Ni at the Σ11 (332)[1-10] symmetric tilt grain boundary of fcc Cu (solute on the Cu site 1.4 Å away from the interface plane, boundary area of 1.20 nm² per solute atom) was studied in r2SCAN meta-GGA (remark: this method missed its lab check), where its segregation energy relative to a substitutional site in bulk Cu (negative = favorable segregation) equals 0.03 eV.